Crystal  Space group  System  Functional  Work function [eV]  experiment
beta-nickel diarsenide (101) surface  -  treated as non-magnetic  r²SCAN+rVV10  5.13  -
trigonal Li4Cu4P3 (0001) surface  No. 164  -  r²SCAN  2.24  -
tetragonal AcPdAlSi2 (110) surface  No. 107  -  r²SCAN  3.84  -
PrAlGe  I41md  (110) surface  r²SCAN  3.68  -
orthorhombic Ba3Pb5 (110) surface  No. 63  -  PBE  2.92  -
orthorhombic chromium monoboride (111) surface  -  treated as non-magnetic  PBE  5.03  CrB (Cmcm): work function = 3.03 eV (298 K)
hexagonal Zr5Sn4 (11-20) surface  No. 193  -  r²SCAN  3.98  -
tetragonal CaCu2Si2 (112) surface  No. 139  -  r²SCAN  4.28  -
CsSrPd3Sb3  Pmmm  (001) surface  r²SCAN+rVV10  1.72  -
monoclinic Ca3La8N9H2 (401) surface  No. 12  -  r²SCAN+rVV10  2.25  -
trigonal Th3CN2 (01-12) surface  No. 164  -  PBE  2.02  -
YRu2Ge2  I4/mmm  (001) surface  r²SCAN+rVV10  2.69  -
orthorhombic CaAu2 (010) surface  No. 74  -  r²SCAN+rVV10  2.62  -
tetragonal Y2ON (110) surface  No. 123  -  r²SCAN  2.31  -
tetragonal KHf3Pd5 (001) surface  No. 129  -  r²SCAN+rVV10  2.78  -
Rh2P  Fm-3m  (111) surface  PBE  4.67  -
AcGaSi  P213  (100) surface  r²SCAN  3.34  -
BaSr2Pt3  Cmcm  (130) surface  r²SCAN+rVV10  2.08  -
tetragonal TiPtH (001) surface  No. 129  -  r²SCAN  4.59  -
hexagonal BaPt (10-10) surface  No. 194  -  r²SCAN  1.79  -
ScAg2Al  Fm-3m  (110) surface  PBE  3.96  -
orthorhombic diplatinum silicide (112) surface  No. 62  -  r²SCAN  5.28  Pt2Si (I4/mmm): work function = 5.6 eV (approximate mid-value of reported values)
rhombohedral Rb2Pd3Sb (10-11) surface  No. 166  -  r²SCAN  1.60  -
B2 IrAl (210) surface  -  -  PBE  4.55  -
silver subfluoride (Ag2F)  -  (01-12) face  r²SCAN+rVV10  4.99  -
tetragonal YCo2B2 (001) surface  No. 139  different surface termination, without spin polarization  r²SCAN  2.17  -
tetragonal Mg2Ga (001) surface  No. 139  -  r²SCAN  3.53  -
rhombohedral EuGeF (0001) surface  No. 166  -  r²SCAN  2.09  -
tetragonal LaNiSb2 (102) surface  No. 129  treated as non-magnetic  r²SCAN+rVV10  3.95  -
ThGa2  P6/mmm  (11-20) surface  PBE  4.04  -
cubic copper (331) surface  No. 225  -  PBE  4.44  Cu (Fm-3m): work function = 4.6 eV (approximate value)
half-Heusler MgNiBi (110) surface  No. 216  treated as non-magnetic  r²SCAN  4.21  -